{"formula": "Sn3C2Ge", "sg": "P3m1", "case": "B substituting for C (site 1 of 4), 8.33% B", "xc": "rev-vdW-DF2", "DOS within ~0.4 eV of E_F [states/eV per atom]": 0.142}
{"formula": "cubic spinel Ge3N4", "case": "neutral Ge-site vacancy (V_Ge) (4-fold site), 28-atom supercell, N-rich conditions", "xc": "GGA-PBE", "remark": "doubtful: it includes the strain energy of another functional's geometry", "formation enthalpy [eV]": 8.22}
{"formula": "B20 GaPt", "xc": "GGA-PBE", "DOS within ~0.2 eV of E_F [states/eV per atom]": 0.222}
{"formula": "BiIn2(11-20) slab", "sg": "P-6m2", "case": "slab thickness = 8.1 Å", "xc": "r²SCAN", "WF [eV]": 3.70}